DFT results

orthorhombic Na₂Ba₂O [Ibam, orthorhombic] by HSE06 => mean atomic volume 44.5 Å³/atom
Ra2SrBr6 [P-6] by r2SCAN+rVV10 => mean atomic volume 34.0 Å³/atom